According to DFT-HSE06, K2SbBr5 (space group C2, no. 5) has a theoretical bandgap energy of 2.5 eV.
According to DFT-r2SCAN, ordered Ba0.75Ca0.25 (space group Pmm2, no. 25) (remark: doubtful) has an average Fermi velocity of 1.907 10⁵ m/s.
At the DFT-PBEsol level, In2AlGaS4 (space group I-42m) shows an incompressibility of 40 GPa.
At the DFT-r2SCAN level, CsRbIBr (space group Imm2, no. 44) shows a me* of 0.38 m_0.
According to DFT-PBEsol, wurtzite ZnTe (space group P63mc) (+1.2% biaxial strain in the (10-10) plane) has a lowest optical-branch frequency at the BZ center (negative for an imaginary mode) of 40.80 cm^-1.
According to DFT-HSE06, Zn4As2IBr (space group I-4, no. 82) (+1.6% biaxial strain in the (100) plane, other dimensions held) has a theoretical bandgap energy of 2.1 eV.
According to MACE-MPA-0 (machine-learned potential), Hf3ZrCN3 (space group Pm-3m, no. 221) has an E_f of -1.7 eV per atom.
According to DFT-r2SCAN, La3AsS2 (space group Immm) has an E_f of -2.3 eV per atom.
At the HSEsol level, Ti3MoNi2 intermetallic (space group P4/mmm, no. 123) shows an average volume per atom of 14 Å³/atom.
According to HISS, AlNbO4 (space group P2/c) has a me* of 1.26 m_0.
According to rVV10, Nb5Ru intermetallic (space group P4/mmm, no. 123) (+1.6% uniaxial strain along [100]) has an average volume per atom of 18 Å³/atom.
At the LDA (VWN) level, MnAu5 (space group P-62m) (at 3 GPa) shows a density of electronic states g(E) within roughly 0.2 eV on either side of the Fermi level of 0.452 states/eV per atom, a spin polarization ratio near the Fermi energy of -31.88 % and a max. atomic spin moment ms of 3.993 μ_B.
At the MACE-MPA-0 (machine-learned potential) level, the palladium nickel indium antimonide PdNi2InSb (space group P3m1, no. 156) (remark: without LO-TO splitting) shows a highest-frequency Γ mode without LO–TO splitting of 239 cm^-1.
According to DFT-PBEsol, Ag2AlBSe4 (space group I-4) (remark: without LO-TO splitting) has a highest-frequency Γ mode without LO–TO splitting of 545 cm^-1.
At the DFT-HSE06 level, MoGeO2 (space group R-3m, no. 166) (-3% uniaxial strain along [11-20], other dimensions held) shows a lowest optical-branch frequency at the BZ center (negative for an imaginary mode) of 81.91 cm^-1.
At the DD-r2SCANH level, MgZn4S3Te2 (space group Imm2, no. 44) (on the lattice of CdZn4S3Te2) shows a theoretical lowest direct bandgap of 2.485 eV.
According to PBEsol+DMFT, SrMn2As2 (space group P-3m1) (on the lattice of SrMn2P2) has a largest paramagnetic-state d-shell local moment at long times of 2.238 μ_B and a largest unscreened (instantaneous) d-shell local moment of 2.807 μ_B.
At the DFT-HSE06 level, Si11C (space group P3m1, no. 156) shows a theoretical bandgap energy of 0.0 eV.
According to DFT-HSE06, NbAl (space group Cmcm) has an E_f of -0.3 eV per atom.
According to DFT-HSE06, YScAl4 (space group F-43m) has an E_f of -0.6 eV per atom.
According to PET-MAD-S 1.6 (machine-learned potential), Ta2Cu intermetallic (space group P2_1/m, no. 11) (remark: without LO-TO splitting) has a highest-frequency Γ mode without LO–TO splitting of 216 cm^-1.
At the PET-OMat-S (machine-learned potential) level, the yttrium platinum telluride Y2PtTe (space group R3m, no. 160) shows an E_f of -1.3 eV per atom.
At the r2SCAN+rVV10 level, the yttrium palladium arsenide YPdAs (space group P6_3mc, no. 186) shows an E_f of -1.3 eV per atom.
At the DFT-HSE06 level, In2Al2NSb3 (space group Pmm2, no. 25) shows a theoretical bandgap energy of 0.0 eV.
At the SG4 level, Sr3CaSO3 (space group Pm-3m, no. 221) shows an average volume per atom of 19 Å³/atom.
At the DFT-PBEsol level, the yttrium silver sulfide YAgS2 (space group P2/m, no. 10) shows a harmonic mean of the directional hole effective masses of 0.413 m_0, a G_VRH of 22.99 GPa, a polycrystalline Young's modulus (Hill) of 61.39 GPa, a Poisson's ratio from the Hill-averaged bulk and shear moduli of 0.335 and a vL (polycrystal) of 4.367 km s⁻¹.
At the DFT-r2SCAN level, Ir2PdAl3 intermetallic (space group P4/mmm, no. 123) (on the lattice of Ir2PdGa3) shows an electron-phonon resistivity at 300 K of 7 uOhm cm.
According to DFT-PBEsol, PbGe8C (space group R3m, no. 160) has an E_f of 0.4 eV per atom.
At the PET-OMAD-S (machine-learned potential) level, the scandium gallium aluminum nitride ScGaAl2N4 (space group P2/m, no. 10) shows a G_VRH of 153.8 GPa, a polycrystalline Young's modulus (Hill) of 371.8 GPa, a Poisson's ratio from the Hill-averaged bulk and shear moduli of 0.209, a vL (polycrystal) of 9.135 km s⁻¹, a polycrystalline transverse sound velocity of 5.542 km s⁻¹ and a ΘD (elastic) of 866.6 K.
According to DFT (LDA), Rb2TeBr4I2 (space group I4/m, no. 87) has an average volume per atom of 34 Å³/atom.
At the EAM (force field) level, Pd2Ni intermetallic (space group I4/mmm, no. 139) shows a G_VRH of 49.88 GPa, a polycrystalline Young's modulus (Hill) of 136.3 GPa, an elastic stiffness constant C11 of 250.4 GPa, an elastic stiffness constant C12 of 108.2 GPa, an elastic stiffness constant C13 of 152.0 GPa and an elastic stiffness constant C33 of 199.1 GPa.
At the DFT-HSE06 level, Rb2TeS2 (space group Cmc2_1, no. 36) (+2% biaxial strain in the (001) plane) shows a theoretical lowest direct bandgap of 1.973 eV.